Simulation summary

Formula  Space group  Theory  Mean atomic volume [Å^3/atom]
SrVGe3O9  P-6c2  PBE+U  14.4